DFT results

## Sc2RuPd [Fm-3m]
PBEsol results
enthalpy of formation: -0.76 eV per atom

## Al3GaP3N [Pmm2, No. 25]
r²SCAN results
enthalpy of formation: -0.71 eV per atom

## LaVO4 (lanthanum vanadate) [I41/a, No. 88], started as I41/a
r²SCAN results
enthalpy of formation: -3.32 eV per atom

## Al3InN3As [Pm, No. 6]
PBEsol results
enthalpy of formation: -0.70 eV per atom

## VKBr4Cl2 [I-4m2, No. 119]
r²SCAN results
enthalpy of formation: -1.28 eV per atom

## CuSrO6I [P312, No. 149]
SevenNet-0+D3(BJ) (machine-learned potential) results
enthalpy of formation: -1.17 eV per atom

## ScTiB4 [Immm]
PBEsol results
enthalpy of formation: -1.00 eV per atom

## HgCaBaSb2 [Cmc21, No. 36]
r²SCAN results
enthalpy of formation: -1.00 eV per atom